Simulation summary

When the (110) surface plane of CrN$_5$Ti$_3$Zr (space group I4mm) (t$_{film}$ = 4.3 Å) is calculated with DFT (r2SCAN) (remark: doubtful: the result may owe much to the strain of another method's geometry), the net moment is 0.27 μB/atom.
We ran EAM (force field) on the (010) surface plane of Al$_4$TiW (space group Amm2) (t$_{film}$ = 9.6 Å) and found that its surface energy is 1.17 J/m2.
When Au$_2$Ti (space group I4/mmm) is calculated with DFT (r2SCAN), the density of states within about 0.2 eV of the Fermi level is 0.453 states/eV per atom, the mean Fermi velocity is 3.181 10⁵ m/s, the spin polarisation near the Fermi level is 45.55 % and the largest spin moment on one atom is 0.431 μB.
We ran MACE-MPA-0 (machine-learned potential) on AlGaInLi$_3$O$_6$ (space group Cm) and found that its transverse speed of sound in a polycrystal is 3.864 km/s and its elastic Debye temperature is 599.0 K.
We ran DFT (PBE) on the (010) surface of Al3P2As (space group Imm2) (17.6 Å film) and found that its surface energy is 0.89 J/m2.
When a neutral Ti monovacancy (site 1 of 2) in HfO$_8$Ti$_2$Zr (space group Pm) (cell size N$_{atoms}$ = 24) is calculated with DFT (PBEsol), the mean outward shift of the defect site's first shell of neighbours is 0.325 Å and the largest shift of a host atom is 1.134 Å.
When ordered Hf$_{0.6}$Zr$_{0.4}$N (space group C2/m) is calculated with DFT (PBE), the energy of formation is -1.75 eV/atom.
We ran DFT (PBEsol) on PdSe (space group P6$_3$/mmc) and found that its density of states within about 0.2 eV of the Fermi level is 0.488 states/eV per atom and its mean Fermi velocity is 4.437 10⁵ m/s.
When the (001) surface plane of Mo$_2$W (space group Fmmm) (t$_{film}$ = 19.9 Å) is calculated with DFT (r2SCAN), the density of states within about 0.2 eV of the Fermi level is 0.636 states/eV per atom.
We ran RPBE on P substituting for S in Al4Te2SeS (space group Pm) (1 in 4) (remark: doubtful: it includes the strain energy of another functional's geometry) and found that its substitution energy is 1.67 eV.
We ran SevenNet-0 (machine-learned potential) on CdMg$_2$O$_5$Zn$_2$ (space group R3m) and found that its shear modulus (Hill average) is 34.75 GPa, its Young's modulus (Hill average) is 94.50 GPa, its elastic constant C11 is 169.3 GPa, its elastic constant C12 is 82.38 GPa, its elastic constant C13 is 75.72 GPa and its elastic constant C33 is 206.4 GPa.
We ran PBE+D3(BJ) on a sheet of Se$_4$SnTa (space group P2/m) (1 layer thick) and found that its energy of formation is -0.43 eV/atom.